Simulation summary

PBE0-D3(BJ) predicts that the gas-phase reaction MoO2Br2 → MoOBr2 + O has a reactant Mo-O distance to the leaving group of 1.661 Å, a total Wiberg-Mayer bond order to the leaving ligand of 1.88, a compliance-based force constant of the bond that breaks of 871 N/m, a Bader charge of the leaving ligand in the reactant of -0.75 e and a ΔE$_{elec}$ for dissociation into unrelaxed fragments of 618 kJ/mol.
PBE0-D3(BJ) gives the gas-phase reaction MoCl2(OiPr)3 → MoCl2(OiPr)2 + OiPr a reactant Mo-O distance to the leaving group of 1.843 Å, a total Wiberg-Mayer bond order to the leaving ligand of 1.04, a compliance-based force constant of the bond that breaks of 418 N/m, a Bader charge of the leaving ligand in the reactant of -0.43 e and a ΔE$_{elec}$ for dissociation into unrelaxed fragments of 349 kJ/mol.
PBE0-D3(BJ) predicts that the gas-phase reaction Mo(OtBu)4 → Mo(OtBu)3 + OtBu (remark: a ground state's spin is unsure) has a reactant Mo-O distance to the leaving group of 1.855 Å, a total Wiberg-Mayer bond order to the leaving ligand of 0.97, a compliance-based force constant of the bond that breaks of 371 N/m, a Bader charge of the leaving ligand in the reactant of -0.53 e and a ΔE$_{elec}$ for dissociation into unrelaxed fragments of 436 kJ/mol.
PBE0-D3(BJ) predicts that the gas-phase reaction Mo(NtBu)2(OtBu)2 → Mo(NtBu)2(OtBu) + OtBu has a reactant Mo-O distance to the leaving group of 1.883 Å, a total Wiberg-Mayer bond order to the leaving ligand of 0.81, a compliance-based force constant of the bond that breaks of 354 N/m, a Bader charge of the leaving ligand in the reactant of -0.55 e and a ΔE$_{elec}$ for dissociation into unrelaxed fragments of 415 kJ/mol.